DFT results

| formula | space group | system | method | result | measured |
|---|---|---|---|---|---|
| B<sub>2</sub>Nb<sub>3</sub> | P4/mbm | - | DFT (r2SCAN) | volumetric mass density 7.86 g/cc; energy relative to competing phases -32 meV per atom; E<sub>coh</sub> 7.05 eV/atom; N(E<sub>F</sub>) 0.27 per eV per atom | density 7.906 g/cm³ (X-ray density) |
| chromium(III) fluoride | R-3c | - | r2SCAN+U+rVV10 | volumetric mass density 4.03 g/cc; energy relative to competing phases -216 meV per atom | density 3.8 g/cm³ (rhombohedral) |
| NiSe<sub>7</sub>Ta<sub>2</sub> | C2/m | - | DFT (r2SCAN) | volumetric mass density 7.11 g/cc; energy relative to competing phases 60 meV per atom; E<sub>coh</sub> 4.46 eV/atom; N(E<sub>F</sub>) 0.38 per eV per atom | - |
| ordered Na<sub>0.5</sub>Li<sub>0.5</sub>N<sub>3</sub> | P-1 | - | DFT (r2SCAN) | volumetric mass density 1.92 g/cc; E<sub>coh</sub> 4.06 eV/atom | - |
| GePtSm | Imm2 | - | DFT-PBE | volumetric mass density 11.25 g/cc; N(E<sub>F</sub>) 0.64 per eV per atom | - |
| neodymium oxide | R-3c | - | DFT (r2SCAN) | volumetric mass density 6.71 g/cc; energy relative to competing phases 49 meV per atom | Nd2O3 (P-3m1): density 7.24 g/cm³ (293 K) |
| F<sub>6</sub>K<sub>2</sub>NaW | Fm-3m | - | DFT (r2SCAN) | volumetric mass density 4.32 g/cc; E<sub>coh</sub> 4.37 eV/atom | - |
| AuI<sub>3</sub>K | C2/m | - | DFT-PBE | volumetric mass density 4.78 g/cc; energy relative to competing phases -7 meV per atom; E<sub>coh</sub> 2.24 eV/atom | - |
| B<sub>2</sub>NiW<sub>2</sub> | Immm | - | DFT-PBE | volumetric mass density 14.28 g/cc; energy relative to competing phases -33 meV per atom; E<sub>coh</sub> 7.25 eV/atom; N(E<sub>F</sub>) 0.32 per eV per atom | - |
| Tl3AlF6 | R-3m | - | DFT-PBE | volumetric mass density 6.68 g/cc; energy relative to competing phases 18 meV per atom; E<sub>coh</sub> 4.13 eV/atom | - |
| Br<sub>3</sub>InK | P-3 | - | r2SCAN+rVV10 | volumetric mass density 3.92 g/cc; energy relative to competing phases -29 meV per atom; E<sub>coh</sub> 2.99 eV/atom | - |
| C<sub>6</sub>Cs<sub>2</sub>FeN<sub>6</sub>Pb | R-3 | spin polarization neglected | r2SCAN+rVV10 | volumetric mass density 3.60 g/cc; E<sub>coh</sub> 5.44 eV/atom | - |
| Ta4NiP | P4/mcc | - | DFT (r2SCAN) | volumetric mass density 14.61 g/cc; E<sub>coh</sub> 7.15 eV/atom; N(E<sub>F</sub>) 0.65 per eV per atom | - |
| AuGdSi | P-6m2 | - | DFT (r2SCAN) | volumetric mass density 9.95 g/cc; energy relative to competing phases 11 meV per atom; E<sub>coh</sub> 4.91 eV/atom; N(E<sub>F</sub>) 0.38 per eV per atom | - |
| BiCuGa<sub>2</sub>Te<sub>2</sub> | I-4m2 | - | hybrid DFT (HSE06) | volumetric mass density 6.34 g/cc | - |
| TlTiTe2 | R3m | - | r2SCAN+rVV10 | volumetric mass density 7.47 g/cc; E<sub>coh</sub> 3.70 eV/atom; N(E<sub>F</sub>) 0.167 per eV per atom | - |